Simulation summary

fragmentation of Rh(111)-bound BN(C(CH<sub>3</sub>)(NCH<sub>3</sub>))(CH<sub>3</sub>) into adsorbed atomic boron and adsorbed N,N'-dimethylacetamidinate (Me-amd), Me-amd: N,N'-dimethylacetamidinate | optB88-vdW//rev-vdW-DF2 (remark: not checked against measurements) | surface reaction energy ΔE, each adsorbate in its own cell 1.01 eV
CH<sub>3</sub>OH(a) → CH<sub>3</sub>(a) + OH(a) on the nickel (111) surface | RPBE//rev-vdW-DF2 (remark: not checked against measurements) | surface reaction energy ΔE, each adsorbate in its own cell -0.25 eV
clean (110) surface of molybdenum, reaction MoO2Cl2 → MoO2Cl2* (between the inhibitors) at a full inhibitor layer of pivalic acid (bound by tBuCOOH → C5H9O* + O* + ½ H2; 2.6 per nm²), 1.54 nm² supercell | r²SCAN+rVV10 (remark: not checked against measurements; the inhibitors move aside, over an unknown barrier) | ΔE<sub>r</sub> for forming the adsorbed products from the non-interacting reactants -2.62 eV
CH<sub>3</sub>OH* → CH<sub>2</sub>OH* + H* on the Si-terminated C54-TiSi<sub>2</sub>(111) surface | r²SCAN+rVV10//rev-vdW-DF2 (remark: not checked against measurements) | surface reaction energy ΔE, each adsorbate in its own cell 0.19 eV
OSG (SiCOH) with two methyl groups per three Si atoms (modeled as Si<sub>27</sub>C<sub>18</sub>O<sub>45</sub>H<sub>54</sub>), reaction Si-CH3 + H2 → Si-H + CH4 of one molecule with one Si-CH3 bond, scission of a representative 1.84 Å bond, with 3 O and 1 C around the attacked silicon and 3 H and 1 Si around the leaving carbon, whose other bonds lie 110°, 110° and 111° from it | r²SCAN+rVV10 (remark: this method missed its lab check on reaction energies; the glass is a bond-switching model) | E(reacted glass) + E(gas-phase by-product) − E(pristine glass) − E(gas-phase reactant) 0.01 eV
H-transfer step from adsorbed CH<sub>3</sub>CH<sub>2</sub>CH<sub>2</sub>CH<sub>2</sub> to the Ru(0001) surface, CH<sub>3</sub>CH<sub>2</sub>CH<sub>2</sub>CH<sub>2</sub>* → CH<sub>3</sub>CH<sub>2</sub>CH<sub>2</sub>CH* + H* | RPBE//rev-vdW-DF2 (remark: not checked against measurements) | surface reaction energy ΔE, each adsorbate in its own cell -0.49 eV
(100)-(2×1) Si<sub>0.5</sub>Ge<sub>0.5</sub> with one F on each dimer atom, etch step (*Ge)2(*SiF)GeF + H(g) → (*Ge)(*SiF)GeHF + *Ge• (H• breaking the Ge-Ge back bond), 1.22 nm² surface cell | HSE06-D3(BJ)//r²SCAN+rVV10 (remark: not checked against measurements; its electronic state is in doubt; one random arrangement of the alloy) | reaction energy relative to the separated reactants -1.06 eV | ΔE<sub>rxn</sub> (separated reactants → product, most favourable site found) -1.15 eV
bare MgO(100), etch step HCl(g) → Cl (on 1 Mg) + H (on 1 O) (HCl splitting its H-Cl bond, starting over Mg and O), 1.41 nm² cell | r²SCAN+rVV10 (remark: not checked against measurements) | product energy relative to the separated reactants -1.35 eV
SiN:H (Si-rich, amorphous, H content 13 at.%, model Si<sub>52</sub>N<sub>56</sub>H<sub>16</sub>), reaction Si-N + NH3 → Si-NH2 + H-N of one molecule with one Si-N bond, one scissile bond of 1.78 Å, chosen for a low-energy TS, Si under attack linked to 3 N and 1 Si, leaving-group N linked to 3 Si at 103° and 113° to the scissile bond | r²SCAN on r²SCAN+rVV10 geometries (remark: the same calculation in r2SCAN+rVV10 missed its lab check on reaction energies; the glass is a bond-switching model) | energy of reaction from the separated gas molecule and glass, negative when energetically favored -0.01 eV
Si(111) with one H bonded to every outermost Si atom, etch step (*Si)SiH2(OH) → *Si(OH) + SiH2(g) (SiH2 leaving), 1.15 nm² surface cell | ωB97M-V//r²SCAN+rVV10 (remark: r2SCAN+rVV10 missed its lab check on desorption; a structure isn't fully relaxed) | ΔE<sub>rxn</sub> (to separated products) 2.80 eV
splitting of surface-bound Ta(CH<sub>3</sub>O)(NH<sub>3</sub>) into surface-bound Ta(NH<sub>3</sub>) and CH<sub>3</sub>O on the nitrogen-terminated (10-11) face of the epsilon phase of TaN | rev-vdW-DF2 (remark: this method puts whole depositions too far uphill) | surface reaction energy ΔE, each adsorbate in its own cell 0.05 eV
SiHF<sub>2</sub>* → SiF<sub>2</sub>* + H* on the Si-terminated TaSi<sub>2</sub>(10-12) surface | RPBE//rev-vdW-DF2 (remark: not checked against measurements) | surface reaction energy ΔE, each adsorbate in its own cell -0.10 eV
CCN(a) → CN(a) + C(a) on the iridium (111) surface | rev-vdW-DF2 (remark: not checked against measurements) | surface reaction energy ΔE, each adsorbate in its own cell 0.16 eV
clean (100)-oriented TiN surface, reaction Mo(MeCp)(CO)2(NO) → Mo(MeCp)(CO)2* + NO* (Mo(MeCp)(CO)2(NO) = dicarbonyl(methylcyclopentadienyl)(nitrosyl)molybdenum), 1.16 nm² supercell | r²SCAN+rVV10 (remark: not checked against measurements) | adsorbed-product state energy with respect to the isolated reactants (with annealing of the surface) -1.98 eV
amorphous Ta2O5 with 4.7 OH per nm², reaction O-[C5H13O2Si]* + Hf(NMe2)4 → O-Hf(NMe2)3* + [C5H13O2Si]NMe2 (Hf(NMe2)4 = tetrakis(dimethylamido)hafnium) at a full inhibitor layer of trimethoxy(propyl)silane (bound by Si(nPr)(OMe)3 + H* → SiC5H13O2* + CH4O; 1.6 per nm²), less one molecule per cell,, 1.27 nm² cell | HSE06-D3(BJ)//r²SCAN+rVV10 (remark: not checked against measurements; one patch of a glass that a learned potential made; other bonds change too; the slab has a lower form) | ΔE<sub>r</sub> for forming the adsorbed products from the non-interacting reactants 0.03 eV | reaction energy from the separated reactants to the separated products -1.45 eV
clean (111) surface of copper, reaction Ru(tmm)(CO)3 → Ru(tmm)(CO)2* + CO* (Ru(tmm)(CO)3 = tricarbonyl(trimethylenemethane)ruthenium) at a full inhibitor layer of methanesulfonic acid (bound by MeSO3H → CH3SO3* + ½ H2; 5.4 per nm²), less one molecule per cell,, 1.48 nm² supercell | r²SCAN+rVV10 (remark: not checked against measurements; the inhibitors move aside, over an unknown barrier; the reference layer relaxed to a lower form) | ΔE<sub>r</sub> for forming the adsorbed products from the non-interacting reactants 0.25 eV
bare W(110), reaction Mo(NtBu)2(NMe2)2 → Mo(NtBu)2(NMe2)* + NMe2* (Mo(NtBu)2(NMe2)2 = bis(tert-butylimido)bis(dimethylamido)molybdenum) at a full inhibitor layer of butanethiol (bound by BuSH → C4H9* + S* + ½ H2; 2.7 per nm²), 1.48 nm² cell | r²SCAN+rVV10 (remark: not checked against measurements; the inhibitors move aside, over an unknown barrier) | ΔE<sub>r</sub> for forming the adsorbed products from the non-interacting reactants 0.05 eV
reaction chain-C6* → CCCCC* + C* on Al/Ni-terminated NiAl(110), chain-C6: a chain of bare carbon atoms | RPBE//rev-vdW-DF2 (remark: not checked against measurements) | surface reaction energy ΔE, each adsorbate in its own cell 0.30 eV
amorphous SiO2 with 4.1 OH per nm², reaction OH* + Si(OH)(OtBu)3 → C12H27O4Si* + H2O (Si(OH)(OtBu)3 = tris(tert-butoxy)(hydroxy)silane), 1.45 nm² cell | optB88-vdW//r²SCAN+rVV10 (remark: not checked against measurements; one patch of a glass that a learned potential made; the slab has a lower form) | ΔE<sub>r</sub> for forming the adsorbed products from the non-interacting reactants -1.82 eV | reaction energy from the separated reactants to the separated products -1.12 eV | reaction energy from the separated reactants to the separated products, with the surface annealed -1.20 eV | desorption energy of the gaseous by-product 0.70 eV
the reaction H2* → 2 H* on Ru/Si-terminated CsCl-type RuSi(110) | optB88-vdW//rev-vdW-DF2 (remark: not checked against measurements) | surface reaction energy ΔE, each adsorbate in its own cell -0.12 eV
SiCl<sub>2</sub>(ads) → SiCl(ads) + Cl(ads) on Ni-terminated δ-Ni<sub>2</sub>Si(100) (axes b < a < c) | RPBE//rev-vdW-DF2 (remark: not checked against measurements) | surface reaction energy ΔE, each adsorbate in its own cell -0.35 eV
a-HfO<sub>2</sub> (6.7 OH/nm²), reaction MoO2Cl2 → MoO2Cl* + Cl* at a full inhibitor layer of (dimethylamino)trimethylsilane (bound by SiMe3(NMe2) + H* → SiC3H9* + C2H7N; 2.5 per nm²), 1.19 nm² supercell | rev-vdW-DF2//r²SCAN+rVV10 (remark: not checked against measurements; in the adsorbed product the ligand only bridges to the surface; one patch of a glass that a learned potential made) | ΔE<sub>r</sub> for forming the adsorbed products from the non-interacting reactants -0.12 eV
a-TiO<sub>2</sub> (4.1 OH/nm²), reaction O-H* + HfCl4 → O-HfCl3* + HCl at a full inhibitor layer of 3-hexyne (bound by hexyne + H* → C6H11*; 2.7 per nm²), 1.46 nm² supercell | rev-vdW-DF2//r²SCAN+rVV10 (remark: not checked against measurements; one patch of a glass that a learned potential made) | ΔE<sub>r</sub> for forming the adsorbed products from the non-interacting reactants -0.77 eV
otherwise clean Al<sub>0.25</sub>Ga<sub>0.75</sub>N(10-10) surface, reaction H* + H* → H2(g) (recombinative desorption) at two bonded surface atoms (Ga-H and N-H), 1.29 nm² surface cell | ωB97M-V//r²SCAN+rVV10 (remark: not checked against measurements; one random arrangement of the alloy) | reaction energy with products at infinite separation 2.05 eV | reaction energy with products still adsorbed 1.86 eV | desorption energy of the gaseous product 0.19 eV